[HSE] C4H12Cu2F4N2O4 [C2/c]: sizes of the largest moments within atomic spheres (Cu) = 0.81 μB
[HSE] Ce2PrPm3N6 [C2/m] (remark: 4f moments left out): sizes of the largest moments within atomic spheres (Ce) = 0.74 μB
[HSE] RbTlAgF6 [C2]: sizes of the largest moments within atomic spheres (Ag) = 0.63 μB
[HSE] SrMo3O6(PO4)2 [P21/m]: sizes of the largest moments within atomic spheres (Mo) = 0.39 μB